First-principles data

Task: estimate the PBEsol result for orthorhombic PtCoSi₂ (Pmn2₁).
Answer: near-Fermi-level density of states (DOS, window half-width ≈ 0.2 eV) 0.210 states/eV per atom